HSE06 with spin-orbit coupling where it matters, at 300 K run on BaAg2GeS4 in I-42m finished: valence-band DOS effective mass m_d* from HSE06 = 0.57 m₀
HSE06 with spin-orbit coupling where it matters, at 300 K run on α-BaCu2S2 finished: valence-band DOS effective mass m_d* from HSE06 = 0.84 m₀
HSE06 with spin-orbit coupling where it matters, at 300 K run on Cu2HgSiSeS3 in Cm finished: valence-band DOS effective mass m_d* from HSE06 = 1.09 m₀
HSE06 with spin-orbit coupling where it matters, at 300 K run on Mg4Te3S in Pmm2 finished: valence-band DOS effective mass m_d* from HSE06 = 1.70 m₀
HSE06 with spin-orbit coupling where it matters, at 300 K run on CuMg2AlSe4 in Pmn21, carriers: holes finished: valence-band DOS effective mass m_d* from HSE06 = 1.75 m₀
HSE06 with spin-orbit coupling where it matters, at 300 K run on InGa7Sb8 in F-43m finished: valence-band DOS effective mass m_d* from HSE06 = 0.44 m₀
HSE06 with spin-orbit coupling where it matters, at 300 K run on Hf2ZrN4 in Cmcm, no. 63 finished: valence-band DOS effective mass m_d* from HSE06 = 1.28 m₀
HSE06 with spin-orbit coupling where it matters, at 300 K run on BaTe2 in I4/mcm, no. 140 finished: valence-band DOS effective mass m_d* from HSE06 = 0.51 m₀